Calculated properties

PtSnS (Pca21) was studied in PBEsol, where its electron effective mass equals 0.21 m_e.
BaAgSeF (P4/nmm) (+2% uniaxial strain along [100]) was studied in PBEsol, where its lowest optical phonon at the zone centre (negative if imaginary) equals 51.70 cm⁻¹.
Within HSE06, TiFe2Pb (Fm-3m) is found to have a calculated smallest direct gap of 1.304 eV.
CaPb2SnTe4 (P2/m) (+1.2% uniaxial strain along [001]) was studied in PET-OMat-S (machine-learned potential) (remark: without LO-TO splitting), where its highest zone-center phonon equals 157 cm-1.
Sr2CoO2Cl2 (I4/mmm) was studied in HSE06, where its magnetic moment equals 0.43 μB/atom.
Within PET-OMat-S (machine-learned potential), Cd6S2Se3Te (P3m1) is found to have an elastic constant C44 of 12.60 GPa, a Poisson's ratio (Hill average) of 0.350, a longitudinal speed of sound in a polycrystal of 3.550 km/s, a transverse speed of sound in a polycrystal of 1.704 km/s and an elastic Debye temperature of 184.4 K.
Within r2SCAN, V4Co4SiGe3 (P-43m) (at 8 GPa) is found to have a lowest optical phonon at the zone centre (negative if imaginary) of 161.3 cm⁻¹.
BaAgAuF6 (C2) (+4.5% shear strain between [001] and [010]) was studied in r2SCAN+D3(BJ)-ATM, where its calculated smallest direct gap equals 0.839 eV.
NaFePb2O6 (R3) was studied in PBEsol+SOC, where its magnetic moment equals 0.26 μB/atom.
Within PBEsol, Y3Zn2Ga (P4/mmm) is found to have a volume of 21.9 Å³/atom.
Within LDA, Cr6S (P-31m) (remark: without LO-TO splitting) is found to have a highest zone-center phonon of 548 cm-1.
Within EAM (force field), MgPtCu4 (F-43m) is found to have a lowest optical phonon at the zone centre (negative if imaginary) of 67.85 cm⁻¹.
ZrTe2 (P63mc) (on the lattice of TiTe2) was studied in HSE06+D3(BJ) (remark: without LO-TO splitting), where its highest zone-center phonon equals 270 cm-1.
Within PBEsol, Cu2InAlTe2Se2 (P1) is found to have a hole mass (harmonic mean over directions) of 0.164 m_e, a shear modulus (Hill average) of 24.15 GPa, a Young's modulus (Hill average) of 63.93 GPa, a Poisson's ratio (Hill average) of 0.323 and a longitudinal speed of sound in a polycrystal of 4.064 km/s.
Within GAM, Ba2AuBi (Fm-3m) is found to have a formation energy of -0.64 eV/atom.
La2NiAs2 (I4/mmm) was studied in LDA, where its lowest optical phonon at the zone centre (negative if imaginary) equals 45.14 cm⁻¹.
HgSe (R3m) was studied in r2SCAN, where its lowest optical phonon at the zone centre (negative if imaginary) equals 19.03 cm⁻¹.
ScTa2Ru3 (P4/mmm) was studied in PBEsol, where its resistivity times mean free path, ρλ (in the basal plane) equals 10.88 10⁻¹⁶ Ω m², its resistivity times mean free path, ρλ (along c) equals 33.84 10⁻¹⁶ Ω m², its Poisson's ratio (Hill average) equals 0.332, its longitudinal speed of sound in a polycrystal equals 5.166 km/s, its transverse speed of sound in a polycrystal equals 2.591 km/s and its elastic Debye temperature equals 346.3 K.
Nb2MoAl9 (Fmmm) was studied in BLYP (remark: doubtful: it includes the strain energy of another functional's geometry), where its formation energy equals -0.36 eV/atom.
Within HSE06, LaAu4Pd (F-43m) is found to have a bulk modulus of 120 GPa.
Within r2SCAN+D3(BJ), Ti2Pt2S3Se5 (Pm) is found to have a formation energy of -0.91 eV/atom.
Within r2SCAN, ZrHfAlC (P-3m1) (on the lattice of ZrNbAlC) is found to have a resistivity from phonons at 300 K (in the basal plane) of 12.63 μΩ cm, a resistivity from phonons at 300 K (along c) of 51.30 μΩ cm and an electrons' mean free path at 300 K of 10.36 nm.
Within PBEsol, LaInOTe2 (Pca21) (on the lattice of LaGaOTe2) is found to have a highest zone-centre vibration of the computed cell of 455.7 cm⁻¹.
Within HSE06, AgAlS2 (R-3m) is found to have a calculated smallest direct gap of 3.179 eV. Measurements on AgAlS2 (chalcopyrite, I-42d) find a band gap of 3.13 eV.